Simulation summary

PBEsol gives trigonal Mg6S4TeSe (P3, #143) (-3.6% (0001) biaxial strain) a calculated smallest direct gap of 2.449 eV.